Computed values

Compound, Symmetry, System, Theory, Result
In3Sn5, Pmmm, -, r2SCAN+rVV10, density of states within about 0.2 eV of the Fermi energy 0.458 states/eV per atom
Al₄N₂PSb, "Amm2, no. 38", -, hybrid DFT (HSE06), density of states within about 0.2 eV of the Fermi energy 0.167 states/eV per atom
NiAu2Sn4, R-3m, -, optPBE-vdW, density of states within about 0.2 eV of the Fermi energy 0.456 states/eV per atom
Sc₂SiSe, "R-3m, no. 166", in the Sc₂SiS lattice, DFT (r2SCAN), density of states within about 0.2 eV of the Fermi energy 0.207 states/eV per atom; mean magnitude of the group velocity on the Fermi surface 5.633 10⁵ m/s